Task: estimate the r2SCAN meta-GGA result for H bound to a monovacancy in Ta (space group Im-3m, cubic) (H adjacent to 5 Ta).
Answer: q_Bader(H) -0.59 e and hydrogen atomic volume V from Bader partitioning 5.9 Å³